DFT results

[HSEsol] tetragonal MgHfPt14 [P4/mmm, #123], neutral hafnium antisite on the platinum site (site 1 of 5), 32-atom host supercell: D(E) averaged from about 0.4 eV below to about 0.4 eV above EF = 0.724 states/eV per atom
[r²SCAN] tetragonal HfIr5Al4 [P4/mmm, #123], ruthenium substitutional on iridium (13-fold site), 1 of 20 replaced: D(E) averaged from about 0.4 eV below to about 0.4 eV above EF = 0.195 states/eV per atom
[r²SCAN] AgCuIn4 [Cccm], Ni substituting for Cu, 1 in 6 (remark: doubtful): D(E) averaged from about 0.4 eV below to about 0.4 eV above EF = 0.347 states/eV per atom
[GGA-PBEsol] monoclinic IrNiCuAg4 [Cm, #8]: D(E) averaged from about 0.4 eV below to about 0.4 eV above EF = 0.779 states/eV per atom, mixing energy relative to IrNiCu5 and IrNiAg5 in the Cm structure = 42.61 meV per atom
[optPBE-vdW] tetragonal TiW4Si10 [I4/mmm, #139], chromium substitutional on tungsten (site 1 of 2), x_Cr = 12.5%: D(E) averaged from about 0.4 eV below to about 0.4 eV above EF = 0.218 states/eV per atom
[HISS] tetragonal SrZn4Si3 [P4/mmm, #123], barium substitutional on strontium, 1 of 4 replaced: D(E) averaged from about 0.4 eV below to about 0.4 eV above EF = 0.165 states/eV per atom
[HSE] orthorhombic Sr2Cu4ZnSi3 [C222, #21], gallium substitutional on silicon (4-fold site), 1 of 9 replaced: D(E) averaged from about 0.4 eV below to about 0.4 eV above EF = 0.315 states/eV per atom
[SG4] β-cobalt aluminide, arsenic substitutional on cobalt, 1 of 16 replaced: D(E) averaged from about 0.4 eV below to about 0.4 eV above EF = 0.544 states/eV per atom